Computed values

Compound	Space group	Case	Functional	Remark	Result
lone tin adatom on otherwise adsorbate-free β-Si<sub>3</sub>N<sub>4</sub>(0001)	-	-	r2SCAN+rVV10	the surface is metastable, as it has a lower form	adatom–N bond length (shortest) at the lowest-barrier diffusion transition state 2.25 Å; transition-state height above the clean surface's topmost atom, for the lowest-barrier hop 0.87 Å; QTAIM (Bader) charge at the saddle point of the lowest-barrier hop 1.15 e; magnitude of the adatom's Hirshfeld magnetic moment (spin only) at the easiest hop's transition state 0.01 μ_B
indium gallium zinc oxide (ZnInGaO<sub>4</sub>)	R3m, #160	Fe<sub>In</sub>, ordered host, defect charge +1, spin moment 4 μ<sub>B</sub> per defect, carrier scattering of phonons omitted, defect density 1E20/cm³, 300 K, single-mode RTA	PBEsol (partly with r2SCAN force constants) + T-matrix and Boltzmann transport	the same calculation in r2SCAN missed its lab check on dopants that give free carriers; the defect's scattering is probably a little low; leaves out scattering by the defect's spin or reorientation; the change in the bonds probably reaches beyond the atoms calculated; the real, disordered material conducts heat much less well	phonon frequency at 50% cumulative lattice thermal conductivity 1.3 THz; phonon mean free path (MFP) at which cumulative κ reaches 50% of the total 200 nm
interstitial carbon near the 4H-SiC(11-20)/SiO<sub>2</sub> interface	-	at a depth of 2.5 Å in amorphous SiO<sub>2</sub> from interface 2, first shell of 2 O + 1 Si for defect charge +2 and 2 O + 1 Si for -2	TASK	one site in one model; one charge is only metastable; includes a wider rearrangement of the stack; its rebonding leaves an atom further out short of a bond; the same calculation in HSE06 missed its lab check	E<sub>t</sub> − E<sub>v</sub> (-1/-2), 4H-SiC 3.01 eV
2L MoSSe (SeMoS–SMoSe, AbA BcB stacking)	-	P<sub>⊥</sub> = 1 GPa, sites bottom → top, anions uppercase	rev-vdW-DF2	not checked against measurements	computed band gap E<sub>g</sub> 0.81 eV
niobium trialuminide (NbAl<sub>3</sub>)	I4/mmm, #139	La<sub>Nb</sub>, rich limits from the elemental reference phases or the onset of spontaneous vacancy formation, neglecting secondary compound phases	DFT (r2SCAN)	not checked against measurements	La impurity formation energy in the Nb-rich limit, referenced to bulk La 3.27 eV; La impurity formation energy in the Al-rich limit, referenced to bulk La 1.34 eV
encounter complex in the gas-phase protolytic reaction of TaBr<sub>5</sub> with PH<sub>3</sub> yielding Ta(PH<sub>2</sub>)Br<sub>4</sub> and HBr	-	singlet spin state	ωB97X-D3(BJ)	-	r(H–Br) for the bond made in the reaction 3.23 Å; H-Br MBO (bond formed on reaction) 0.00
a rearranged form of bare monoclinic ZrO2(001), after replacing 0.9 O per nm² by S	-	1.07 nm² cell	r2SCAN+rVV10	from a provisional projection	⟨ICOHP⟩ of S–Zr bonds, added S bound to 3 Zr -3.14 eV; mean ICOBI per S–Zr bond, added S with 3 Zr neighbours 0.60
Zn-doped InAlP<sub>2</sub> (P-4m2, 3.12% of Al sites substituted, 3.4×10²⁰ cm⁻³)	-	ordered alloy phase, periodic dopants in the neutral charge state, undoped r2SCAN lattice vectors, spin-orbit effects omitted	TASK on r2SCAN geometries	the same calculation in HSE06 missed its lab check	optical effective mass of the undoped host with the same number of holes in a jellium background 0.581 m₀; unscreened plasma energy of the pristine host with as many holes and a uniform compensating background charge 0.898 eV